Simulation summary

PET-OMat-S (machine-learned potential) predicts that CrV3Te6 (R-3) (remark: doubtful: the cell and its end members may not have kept one structure) has a ΔE_mix vs. R-3 V2Te3 and R-3 Cr2Te3 of -15.55 meV/atom.